First-principles data

- O vacancy near the interface of SiO2 on polar Al0.25Ga0.75N surfaces, 1.4 Å on the a-SiO2 side of interface 1, Al0.25Ga0.75N(0001) metal face, at a site bonded to 1 Ga + 2 Si: HSE06 hybrid DFT (remark: one site in one model; one charge is only metastable; includes a wider rearrangement of the stack; not converged with the cell's size; this method missed its lab check) transition level above valence band of Al0.25Ga0.75N (0/-1) 3.76 eV, transition level below conduction band of Al0.25Ga0.75N (0/-1) -0.04 eV, transition level above valence band of amorphous SiO2 (0/-1) 4.76 eV, transition level below conduction band of amorphous SiO2 (0/-1) 2.71 eV
- Al vacancy near the interface of Si3N4 on polar Al0.25Ga0.75N surfaces, 5.8 Å from interface 1 toward the Al0.25Ga0.75N bulk, metal-polar (0001) Al0.25Ga0.75N/Si3N4 boundary, bonds to 4 N: r2SCAN meta-GGA (remark: one site in one model; not converged with the cell's size; the same calculation in HSE06 missed its lab check) transition level above valence band of Al0.25Ga0.75N (-2/-3) 1.66 eV